[r²SCAN] Ni5Co2Cu4 (Cm): density of states within about 0.4 eV of the Fermi level = 0.838 states/eV per atom, spin polarisation near the Fermi level = -64.55 %, largest spin moment on one atom = 2.013 μB
[HSE] monoclinic GeSiCSn (Pm, No. 6), neutral Sn vacancy (site 1 of 2), 32-atom supercell: density of states within about 0.4 eV of the Fermi level = 0.061 states/eV per atom
[HSE] triclinic MgSc₃N (P1, No. 1), neutral Sc vacancy (site 1 of 6), 30-atom supercell: density of states within about 0.4 eV of the Fermi level = 0.626 states/eV per atom
[GGA-PBEsol] tetragonal Ta₃Mo (P4/nmm, No. 129), neutral Ta vacancy (next to 4 Mo and 10 Ta), 32-atom supercell: density of states within about 0.4 eV of the Fermi level = 1.092 states/eV per atom
[DFT-LDA] WOs2Ga (P4/mmm): density of states within about 0.4 eV of the Fermi level = 0.596 states/eV per atom
[vdW-DF2] Fe2AlSi (Pm-3m), neutral Si vacancy (site 2 of 2), 32-atom cell: density of states within about 0.4 eV of the Fermi level = 0.757 states/eV per atom, spin polarisation near the Fermi level = -41.28 %, net spin moment of the cell = 6.674 μB, largest spin moment on one atom = 0.820 μB
[HSEsol+SOC] orthorhombic Y₂Sc₂BiTe₃ (Cmmm, No. 65): density of states within about 0.4 eV of the Fermi level = 0.487 states/eV per atom, energy of mixing from Sc4BiTe3 and Y4BiTe3 in the Cmmm structure = 26.20 meV/atom
[mBEEF] ScRh4Ga3 (Pmmm), neutral Sc-on-Rh antisite (next to 6 Ga, 6 Rh and 2 Sc), 32-atom cell: density of states within about 0.4 eV of the Fermi level = 0.351 states/eV per atom